| Formula | Space group | Case | Functional | Remark | Ionization potential [eV] | experimental value |
|---|---|---|---|---|---|---|
| Ge1 I2 La1 Y1 | #160 | sheet, 1 layer | revPBE | doubtful | 4.69 | - |
| O1 Zn1 | - | (10-10) film, about 11 Å thick | HSE06@PBE | - | 7.36 | - |
| Cd3 S3 Se2 Zn2 | #160 | (11-20) slab, 8.1 Å film | r²SCAN+D3(BJ) | - | 6.13 | - |
| Ga4AlN3P2 | R3m | (11-20) surface, 6.8 Å film | DFT-LDA | - | 5.49 | - |
| Al3 As1 P2 | #156 | (11-20) slab, 9.9 Å film | AM05 | - | 5.32 | - |
| Ge1 N2 O1 Si1 | #4 | (100) slab, 9.7 Å film | DFT (PBE) | - | 6.74 | - |
| Mo2 O8 Zr1 | #164 | sheet, 1 layer | vdW-DF-cx | - | 8.87 | - |
| Bi1 Na1 S1 Se1 | #160 | (11-20) slab, 8.3 Å film | DFT (PBE) | - | 4.87 | - |
| Bi2 Te3 | #166 | sheet, 3 layers | r²SCAN+D4 | - | 5.01 | Bi2 Te3 (R-3m): ionisation energy = 5.3 eV (photoemission threshold) |
| Sb | - | (0001) film, about 7 Å thick, with Bi for the outermost Sb | revPBE | - | 3.33 | - |
| In1 N5 Sc4 | #71 | (010) slab, 9.1 Å film | rev-vdW-DF2 | - | 4.20 | - |
| Ge1 O4 Si1 | #109 | (110) slab, 4.3 Å film | DFT-LDA | - | 8.99 | - |
| Ge1 O4 Sn1 | #14 | (001) slab, 10.3 Å film | r2SCAN meta-GGA | - | 7.56 | - |
| Al2 S3 | #167 | (0001) slab, 10.9 Å film | optB86b-vdW | - | 7.13 | - |
| As1 In6 P2 Sb3 | #157 | (10-10) slab, 13.4 Å film | DFT (PBE) | - | 4.68 | - |
| Al2GaPAs2 | Imm2 | (100) surface, 9.9 Å film | DFT (PBEsol) | - | 5.29 | - |